- wurtzite-type GaN with calcium substituted on 8.33% and silicon on 8.33% of the cation sites, (0001) film, 0% epitaxial strain, one Ga$_{40}$Ca$_{4}$Si$_{4}$N$_{48}$ SQS supercell, single-domain state: r2SCAN+rVV10 clamped-ion piezoelectric coefficient e33 -0.82 C/m², e33, ionic part 1.61 C/m², clamped-ion C33 436 GPa
- wurtzite-type Al$_{0.67}$Sc$_{0.33}$N doped with hafnium on 8.33% of the cation sites and carbon on 8.33% of the anion sites, unstressed single-domain crystal, disorder represented by a single Al$_{28}$Sc$_{16}$Hf$_{4}$C$_{4}$N$_{44}$ quasirandom cell: r2SCAN+rVV10 clamped-ion piezoelectric coefficient e33 -0.46 C/m², e33, ionic part 3.50 C/m², clamped-ion C33 349 GPa
- Pca2₁ Hf$_{0.5}$Zr$_{0.5}$O$_{2}$ with Y on 6.25% and P on 6.25% of the cation sites, fully relaxed, one Hf$_{14}$Zr$_{14}$Y$_{2}$P$_{2}$O$_{64}$ special quasirandom structure (SQS), single-domain, x_1 along the long axis and x_3 along P, with P referenced to fluorite: r2SCAN+rVV10 (remark: functionals disagree widely) clamped-ion piezoelectric coefficient e33 0.51 C/m², e33, ionic part -1.30 C/m²
- polar o-Hf$_{0.5}$Zr$_{0.5}$O$_{2}$ with 6.25% of the cations replaced by Li and 4.69% of the O sites left vacant as compensation, fully relaxed, one Hf$_{15}$Zr$_{15}$Li$_{2}$O$_{61}$ special quasirandom structure (SQS), single-domain, x_1 along the long axis and x_3 along P, with P referenced to fluorite: r2SCAN+rVV10 (remark: the polar phase is strongly distorted; functionals disagree widely) clamped-ion piezoelectric coefficient e33 0.45 C/m², e33, ionic part 0.32 C/m²
- wurtzite-type GaN with beryllium substituted on 4.17% and hafnium on 4.17% of the cation sites, unstressed single-domain crystal, disorder represented by a single Ga$_{44}$Be$_{2}$Hf$_{2}$N$_{48}$ quasirandom cell: r2SCAN+rVV10 clamped-ion piezoelectric coefficient e33 -0.89 C/m², e33, ionic part 1.73 C/m², clamped-ion C33 455 GPa